Simulation summary

V3C2 (space group Cmcm, #63), point defect Ti_V (4-fold site), substitution level 1/18 by PBEsol -> density of states N(E) averaged over approximately EF ± 0.4 eV 0.485 states/eV per atom
Pd8SbSe2(1 0 0) (space group C2/m, #12), 13.9 Å thick film by LDA -> density of states N(E) averaged over approximately EF ± 0.2 eV 0.490 states/eV per atom
Th4CuAg3As4O4 (space group I-42m, #121) by PBEsol -> ΔHf -1.93 eV atom⁻¹
TiNbWRu (space group Pmmm, #47), point defect Ti_Nb^0, 32-atom host supercell by HSEsol -> density of states N(E) averaged over approximately EF ± 0.4 eV 0.525 states/eV per atom
MgSc2Co (space group P4/mmm), (110) surface, 6.6 Å film by HSE06 (remark: doubtful) -> density of states N(E) averaged over approximately EF ± 0.2 eV 0.423 states/eV per atom
Sc2Se (space group P-3m1, #164), point defect P_Se, substitution level 1/9 by WC -> density of states N(E) averaged over approximately EF ± 0.4 eV 1.156 states/eV per atom
ordered Mg0.25Zn0.75S (space group P3m1, #156), point defect V_S^0 (site 8 of 8), 48 atoms per supercell, pure elements as reference by HSE06 (remark: doubtful: it includes the strain energy of another functional's geometry) -> formation energy E_f 3.86 eV
DyTi2In4 (space group I4/mmm, #139) by EV93 (remark: doubtful: the cells may be in different spin or electronic states, so their differences needn't come from the stated change) -> total magnetic moment per atom 0.65 Bohr magnetons per atom
Mn2CoGe (space group F-43m), Ru substituting for Co, 1 in 8 by PBEsol (remark: doubtful) -> energy of substitution -0.02 eV
Sc4Pd2AuGa (space group R-3m), (10-10) surface, 6.7 Å film by MS1 (remark: doubtful: it includes the strain energy of another functional's geometry) -> surface formation energy 1.46 J m⁻²
RbBaRhF6 (space group F-43m), K substituting for Rb, 1 in 4 by DD-r2SCANH -> theoretical maximum gap around the Fermi energy 7.758 eV, theoretical E_gap (HOMO-LUMO) 7.758 eV
Ag3Cu(11-20) (space group R-3m, #166), 4.2 Å thick film by vdW-DF-cx -> vacuum work function 4.14 eV